DFT results

Sr2Ni4Ga3Ge in P-4m2
functional: DFT (r2SCAN)
plasma frequency: 4.14 eV
rms Fermi velocity: 4.48 ×10⁵ m/s
resistivity times mean free path: 13.5 ×10⁻¹⁶ Ω m²
lowest plasma frequency: 2.80 eV
highest plasma frequency: 4.67 eV
resistivity times mean free path along best axis: 10.6 ×10⁻¹⁶ Ω m²